We ran DFT-PBE on Ir3RuRh6Ni2Al12 in Fmm2 and found that its mean distance from Ir to its 8 nearest neighbours is 2.606 Å.
When RuCoIrNiSi8 in Pmm2 is calculated with DFT-PBEsol, the mean distance from Ir to its 8 nearest neighbours is 2.448 Å.
We ran DFT-PBE on IrPt2Al4 in Cm and found that its mean distance from Ir to its 8 nearest neighbours is 2.613 Å and its mean distance from Pt to its 8 nearest neighbours is 2.621 Å.